DFT results

At the r2SCAN+U level, MgVSi2O6 [R3] shows a crystal density of 4.18 g/cm^3 and a formation energy ΔE_cp relative to the most competing phases of 135 meV/atom.